Calculated properties

intermediate in the aqueous oxidation of the Si-Si bond of SiH(OSiH3)2-SiH3 (a cluster model of silicon's native oxide) by peracetic acid, 3 further explicit waters, etchant at 1 mol/L, multistep oxidation; at this point: adduct
functional: B3LYP-D4/C-PCM
silicon–silicon separation along the bond to the leaving group: 2.363 Å

H substituting for one Cu atom at a depth of 3.5 Å in Al-terminated θ-CuAl2(001), H sits at the side of the vacancy, whose formation is included
functional: rev-vdW-DF2
remark: this method missed its lab check on pure metals
substitution energy (H taken from gaseous ½ H2, Cu returned to solid Cu): 1.46 eV